Calculated properties

r2SCAN meta-GGA gives orthorhombic Cd5Cu (Cmmm) (at 4 GPa) a density of states within about 0.2 eV of the Fermi energy of 0.325 states/eV per atom.
mBEEF gives monoclinic Tl2Cu2SnSe4 (C2/m) a density of states within about 0.2 eV of the Fermi energy of 0.238 states/eV per atom.
HSE06 hybrid DFT predicts that tetragonal NiPd2Fe (P4/mmm) (+2% biaxial strain in the (001) plane) has a density of states within about 0.2 eV of the Fermi energy of 0.476 states/eV per atom, a degree of spin polarisation around E_F of -56.68 % and a largest atomic spin magnetic moment of 3.696 μB.
vdW-DF-C09 predicts that Nb8Ru (I4/mmm) (+1% uniaxial strain along [100]) has a density of states within about 0.2 eV of the Fermi energy of 0.960 states/eV per atom.
DFT (PBEsol) gives rhombohedral V2Se3 (R-3c) (remark: not the ground state; doubtful) a density of states within about 0.2 eV of the Fermi energy of 0.777 states/eV per atom.
HSE06 hybrid DFT predicts that cubic Mo3IrN (Pm-3m) (on the lattice of Cr3IrN) has a density of states within about 0.2 eV of the Fermi energy of 0.490 states/eV per atom.
r2SCAN meta-GGA predicts that tetragonal Na2IrBr5 (P4/mmm) (remark: doubtful: the cells may be in different spin or electronic states, so their differences needn't come from the stated change) has a density of states within about 0.2 eV of the Fermi energy of 0.432 states/eV per atom.
r2SCAN meta-GGA gives tetragonal Ti6MnCo (I4/mmm) (at 6 GPa) a density of states within about 0.2 eV of the Fermi energy of 1.047 states/eV per atom.